formula  symmetry  theory  result
La2Rh3Sn5  Ibam  DFT (r2SCAN)  B_0 103 GPa
Ag7S2Se2  #8  DFT (r2SCAN)  mean atomic volume 21 Å^3/atom